{"formula": "cesium tetraiodoferrate(III)", "sg": "Pnma", "xc": "r2SCAN+U+rVV10", "lowest q = 0 optical vibrational frequency among the two magnetically ordered states [cm⁻¹]": -13}